First-principles data

| crystal | symmetry | case | functional | remark | result |
|---|---|---|---|---|---|
| β-Si3N4 | P6_3/m, No. 176 | Rh replacing Si, spin state with total moment 1 μB for defect charge 0 and 2 μB for defect charge -1 | r2SCAN | - | mass-weighted displacement ΔQ between the charge states (0/-1) 1.54 amu^½ Å; largest displacement of an atom between the charge states (0/-1) 0.16 Å |
| monoclinic HfO2 | P21/c | Se on O's site, on the O site with 4 Hf neighbours at a mean 2.20 Å, net spin 1 μB at charge +5 and 0 μB at charge +4 | HISS | it has rearranged away from the named sites; one charge is never the lowest (negative U); an unsure charge correction | mass-weighted displacement ΔQ between the charge states (+5/+4) 2.77 amu^½ Å; largest displacement of an atom between the charge states (+5/+4) 0.12 Å |